Simulation summary

| Crystal | Symmetry | System | Method | Result | observed |
|---|---|---|---|---|---|
| SrCuBi | P6_3/mmc | - | r²SCAN | ρ 7.20 g/cc; decomposition energy ΔE_d (compound minus competing phases) 36 meV per atom; cohesive energy E_c 3.30 eV atom⁻¹; total DOS at the Fermi energy 0.01 per eV per atom | - |
| LaZnC | C2/m | - | r²SCAN | ρ 5.86 g/cc; decomposition energy ΔE_d (compound minus competing phases) 24 meV per atom; total DOS at the Fermi energy 0.84 per eV per atom | - |
| Rb3Tl7Bi4 | C2/m | - | r2SCAN+rVV10 | ρ 8.50 g/cc; decomposition energy ΔE_d (compound minus competing phases) 7 meV per atom; cohesive energy E_c 2.32 eV atom⁻¹; total DOS at the Fermi energy 0.32 per eV per atom | - |
| Ti3Mn2In | P4/mmm | - | r²SCAN | ρ 6.79 g/cc; decomposition energy ΔE_d (compound minus competing phases) 46 meV per atom; cohesive energy E_c 3.99 eV atom⁻¹; total DOS at the Fermi energy 0.40 per eV per atom | - |
| Si2BAs | I-42d | - | r²SCAN | ρ 3.63 g/cc; decomposition energy ΔE_d (compound minus competing phases) 20 meV per atom; cohesive energy E_c 4.69 eV atom⁻¹ | - |
| Y6IrSe5 | C2/m | - | r²SCAN | ρ 6.27 g/cc; decomposition energy ΔE_d (compound minus competing phases) -61 meV per atom; cohesive energy E_c 5.60 eV atom⁻¹; total DOS at the Fermi energy 0.58 per eV per atom | - |
| ilmenite-type potassium metaantimonate | - | - | r²SCAN | ρ 4.50 g/cc; decomposition energy ΔE_d (compound minus competing phases) 6 meV per atom; cohesive energy E_c 4.16 eV atom⁻¹ | - |
| Lu2PdSi3 | Pmm2 | - | r²SCAN | ρ 8.15 g/cc; decomposition energy ΔE_d (compound minus competing phases) 51 meV per atom; cohesive energy E_c 5.27 eV atom⁻¹; total DOS at the Fermi energy 0.35 per eV per atom | - |
| V8O | I4/mmm | - | r²SCAN | ρ 6.25 g/cc; decomposition energy ΔE_d (compound minus competing phases) 11 meV per atom; cohesive energy E_c 5.00 eV atom⁻¹; total DOS at the Fermi energy 0.90 per eV per atom | - |
| double perovskite Sr2InTaO6 | - | - | r²SCAN | ρ 7.01 g/cc; decomposition energy ΔE_d (compound minus competing phases) -42 meV per atom; cohesive energy E_c 6.05 eV atom⁻¹ | - |
| Zn2SiTe4 | I-42m | - | r²SCAN | ρ 5.20 g/cc; decomposition energy ΔE_d (compound minus competing phases) 17 meV per atom; cohesive energy E_c 2.74 eV atom⁻¹ | - |
| Hf5BN4 | I4/m | - | r²SCAN | ρ 13.26 g/cc; decomposition energy ΔE_d (compound minus competing phases) -1 meV per atom; cohesive energy E_c 7.49 eV atom⁻¹; total DOS at the Fermi energy 0.23 per eV per atom | - |
| Ti4InC2 | Cmcm | - | r²SCAN | ρ 5.65 g/cc; decomposition energy ΔE_d (compound minus competing phases) 125 meV per atom; cohesive energy E_c 5.85 eV atom⁻¹; total DOS at the Fermi energy 0.54 per eV per atom | - |
| HfRhPd4 | Cmmm | - | r²SCAN | ρ 12.74 g/cc; decomposition energy ΔE_d (compound minus competing phases) 23 meV per atom; cohesive energy E_c 5.29 eV atom⁻¹; total DOS at the Fermi energy 0.62 per eV per atom | - |
| TiVGeC | P6_3mc | - | r²SCAN | ρ 6.10 g/cc; decomposition energy ΔE_d (compound minus competing phases) 11 meV per atom; cohesive energy E_c 5.92 eV atom⁻¹; total DOS at the Fermi energy 0.43 per eV per atom | - |
| Zn2SeS | P3m1 | - | r2SCAN+rVV10 | ρ 4.81 g/cc; decomposition energy ΔE_d (compound minus competing phases) 16 meV per atom; cohesive energy E_c 3.17 eV atom⁻¹ | - |
| Ti2Ni-type Hf2Co | - | - | r²SCAN | ρ 12.91 g/cc; decomposition energy ΔE_d (compound minus competing phases) 85 meV per atom; cohesive energy E_c 6.01 eV atom⁻¹; total DOS at the Fermi energy 0.80 per eV per atom | - |
| Nd2Co2In | P4/mbm | - | r²SCAN | ρ 7.75 g/cc; decomposition energy ΔE_d (compound minus competing phases) 127 meV per atom; total DOS at the Fermi energy 0.76 per eV per atom | - |
| Sc6FeTe2 | P-62m | nonmagnetic calculation | r²SCAN | ρ 4.95 g/cc; cohesive energy E_c 4.32 eV atom⁻¹; total DOS at the Fermi energy 0.97 per eV per atom | - |
| In3SnI5 | P2_12_12_1 | - | r2SCAN+rVV10 | ρ 5.44 g/cc; decomposition energy ΔE_d (compound minus competing phases) 15 meV per atom; cohesive energy E_c 2.58 eV atom⁻¹ | - |
| O'3-NaNiO2 | C2/m | - | r2SCAN+U | ρ 4.80 g/cc; decomposition energy ΔE_d (compound minus competing phases) -28 meV per atom | density 4.72 g/cm³ (monoclinic low-temperature form) |
| CuZn2AlSe4 | I-42m | - | r²SCAN | ρ 5.03 g/cc; decomposition energy ΔE_d (compound minus competing phases) 0 meV per atom; cohesive energy E_c 3.37 eV atom⁻¹ | - |
| Ca3WO6 | R-3 | - | r²SCAN | ρ 4.80 g/cc; decomposition energy ΔE_d (compound minus competing phases) -59 meV per atom; cohesive energy E_c 6.19 eV atom⁻¹ | - |
| cobalt phosphoselenide (CoPSe) | Pbca | - | r2SCAN+rVV10 | ρ 6.41 g/cc; decomposition energy ΔE_d (compound minus competing phases) -54 meV per atom; cohesive energy E_c 4.25 eV atom⁻¹ | density 6.39 g/cm³ (pararammelsbergite type, 298 K, X-ray density) |
| CaGaGeH | P3m1 | - | r2SCAN+rVV10 | ρ 4.42 g/cc; decomposition energy ΔE_d (compound minus competing phases) -23 meV per atom; cohesive energy E_c 3.46 eV atom⁻¹ | - |
| SrSCl | C2/m | - | r2SCAN+U | ρ 1.93 g/cc | - |
| Sc6Te2Se | C2/m | - | r²SCAN | ρ 4.89 g/cc; decomposition energy ΔE_d (compound minus competing phases) 28 meV per atom; cohesive energy E_c 4.47 eV atom⁻¹; total DOS at the Fermi energy 0.59 per eV per atom | - |
| B1 yttrium antimonide | - | - | r²SCAN | ρ 5.85 g/cc; decomposition energy ΔE_d (compound minus competing phases) -309 meV per atom; total DOS at the Fermi energy 0.11 per eV per atom | density 5.97 g/cm³ (cubic) |
| La4Cu3Bi8 | P-42m | - | r²SCAN | ρ 9.42 g/cc; decomposition energy ΔE_d (compound minus competing phases) 8 meV per atom; cohesive energy E_c 3.74 eV atom⁻¹; total DOS at the Fermi energy 0.31 per eV per atom | - |
| Mn2RhSn3 | Cmmm | - | r²SCAN | ρ 7.85 g/cc; decomposition energy ΔE_d (compound minus competing phases) -10 meV per atom; cohesive energy E_c 3.83 eV atom⁻¹; total DOS at the Fermi energy 0.37 per eV per atom | - |
| ZnInAsSe | R3m | - | r2SCAN+rVV10 | ρ 5.44 g/cc; decomposition energy ΔE_d (compound minus competing phases) 49 meV per atom; cohesive energy E_c 3.07 eV atom⁻¹ | - |
| Ti2W2C3 | R-3m | - | r²SCAN | ρ 10.72 g/cc; decomposition energy ΔE_d (compound minus competing phases) 15 meV per atom; cohesive energy E_c 7.50 eV atom⁻¹; total DOS at the Fermi energy 0.37 per eV per atom | - |